Computed values

compound, space group, case, functional, remark, ⁹¹Zr anisotropic hyperfine coupling constant b (A∥ = a + 2b) [MHz]
monoclinic ZrO₂, P2₁/c, "F_O-Hᵢ complex, charge +1, spin 1/2, on the O site with 3 Zr at a mean 2.09 Å, about C1 symmetry, nucleus: Zr with 6 O at 2.11 to 2.21 Å and 1 F at 2.23 Å, with the most spin", PBEsol on HSE06 geometries, "hardly checked against measurements for such a metal; this charge is never the stable one; the orbital term is left out, and may be large; the isotropic part lacks core polarization", -11.0